Simulation summary

We ran r²SCAN on hexagonal W3Co2Al3 (P-62m, hexagonal) and found that its lattice constant a is 6.957 Å, its lattice constant c is 2.721 Å, its density is 10.93 g/cm³, its mean distance to the nearest neighbour is 2.594 Å and its mean distance from Co to its 11 nearest neighbours is 2.613 Å.

We ran r²SCAN on cubic Ba2TiTaO6 (Fm-3m, cubic) and found that its lattice constant a is 8.100 Å.

We ran HSE on Ag substituting for Zn in ZnAl2Se3Te (P1) (1 in 5) and found that its lattice constant a is 5.752 Å, its lattice constant b is 5.777 Å, its lattice constant c is 6.757 Å, its mean distance from the doped site to its 4 nearest neighbours is 2.663 Å and its change in volume per atom is 0.888 %.

We ran r²SCAN on tetragonal IrPd3 (I4/mmm, tetragonal) and found that its lattice constant a is 3.906 Å and its lattice constant c is 7.671 Å.

When Ge incorporated on the Co sublattice (GeCo) in gamma′-TiCo3 (1-in-24 replacement) is calculated with GGA-PBEsol, the lattice constant a is 3.541 Å.

When Pb incorporated on the In sublattice (PbIn) (site 6 of 8) in rhombohedral In4NP3 (R3m, rhombohedral) (Pb doping level: 4.17%) is calculated with r²SCAN, the lattice constant a is 4.030 Å, the lattice constant c is 79.39 Å, the mean distance from the doped site to its nearest neighbour is 2.212 Å and the change in volume per atom is 0.753 %.

We ran r²SCAN on tetragonal AgIn3As2Se2 (P-4m2, tetragonal) and found that its lattice constant a is 4.289 Å and its lattice constant c is 12.32 Å.

When Si incorporated on the Al sublattice (SiAl) (next to 3 Al, 3 Co, 3 Cu and 2 Ir) in monoclinic IrCo2Cu2Al5 (C2/m, monoclinic) (1-in-15 replacement) is calculated with r²SCAN, the lattice constant a is 11.96 Å, the lattice constant b is 3.947 Å, the lattice constant c is 6.654 Å, the mean distance from the doped site to its 11 nearest neighbours is 2.617 Å and the change in volume per atom is -0.717 %.